Calculated properties

Within v2-sregTM, the (010) surface of Ag3Cd2BiO6 (C2/m) (15.2 Å film) is found to have a computed bandgap energy of 0.0 eV.
Within DFT-HSE06, ordered Si0.5Sn0.5(001) (P4322) (4.5-Å-thick slab passivated with hydrogen) is found to have a computed bandgap energy of 3.1 eV.
SrAgTeF (P4/nmm) was studied in HISS, where its computed bandgap energy equals 2.6 eV.
Within DFT-PBEsol, the (100) surface of PtCu2Al (I-4m2) (5.6 Å film) is found to have a computed bandgap energy of 0.0 eV.
HfNb2Sn(010) (P21/m) (film thickness 5.4 Å) was studied in DFT-PBEsol, where its computed bandgap energy equals 0.0 eV.
Rh2ZnB(110) (Cmcm) (film thickness 8.4 Å) was studied in DFT-PBEsol, where its computed bandgap energy equals 0.0 eV.
Within DFT-HSE06, Sc4Zr5(101) (I4/mmm) (film thickness 8.1 Å) is found to have a computed bandgap energy of 0.0 eV.
Within DFT-HSE06, TiGa2F8 (C2/m) is found to have a computed bandgap energy of 3.4 eV.
BaBiSbO4 (C2/m) was studied in DD-PBE0, where its computed bandgap energy equals 4.3 eV.
SrCuInS3 (P21/m) was studied in DFT-HSE06, where its computed bandgap energy equals 1.7 eV.
HfZn8(110) (I4/mmm) (film thickness 11.7 Å) was studied in r²SCAN+SOC, where its computed bandgap energy equals 0.0 eV.
The (100) surface of LiBaGaP2 (C2/m) (5.4 Å film) was studied in DFT-HSE06, where its computed bandgap energy equals 1.5 eV.
Within DFT (LDA), a 2D slab of WTe2 (P-6m2) (1L nanosheet) is found to have a computed bandgap energy of 1.1 eV. Experimentally, WTe2 (1T', 6-layer polytype) has a band gap of 0.06 eV (quantum spin Hall monolayer on bilayer graphene/6H-SiC, scanning tunneling spectroscopy).
Within DFT-r2SCAN, Mg2Cd3S3Se2(11-20) (R3m) (film thickness 6.2 Å) is found to have a computed bandgap energy of 2.4 eV.
Within DFT-HSE06, a (010) film of Co2Pt2NiAl (about 7 Å thick (on the ordered crystal's own axes), with Ru for the outermost Al) is found to have a computed bandgap energy of 0.0 eV.
YCu4Zn2(100) (I4/mmm) (film thickness 6.4 Å) was studied in DFT-HSE06, where its computed bandgap energy equals 0.0 eV.
Cs2ScCoBr6 (P-3m1) was studied in DFT-r2SCAN (remark: doubtful), where its computed bandgap energy equals 1.0 eV.
YNi2Zn(001) (Pmma) (film thickness 19.6 Å) was studied in DFT-r2SCAN, where its computed bandgap energy equals 0.0 eV.
Pb6Sn2Te5S3 (Cm) was studied in DFT-HSE06, where its computed bandgap energy equals 0.6 eV.
HgAlSCl(11-20) (P3m1) (film thickness 3.6 Å) was studied in HISS+SOC, where its computed bandgap energy equals 3.4 eV.
Within DFT-HSE06, Zr2CoNiSb2(110) (I-42d) (film thickness 6.4 Å) is found to have a computed bandgap energy of 0.0 eV.
Zr2CoGe (Pmc21) was studied in MS-B86bl, where its computed bandgap energy equals 0.0 eV.
Within r²SCAN+rVV10, TiMo2NbTe7Se (Pm) is found to have a computed bandgap energy of 0.0 eV.
Cd4ZnSTe4 (C2) was studied in DFT-HSE06, where its computed bandgap energy equals 1.5 eV.